Within r2SCAN+rVV10, Sn_i[0] in Cl3SnTl (space group P-1, No. 2) (simulation box of 30 atoms) is found to have a computed widest gap near the Fermi level of 1.373 eV and a computed gap between filled and empty levels of 1.373 eV.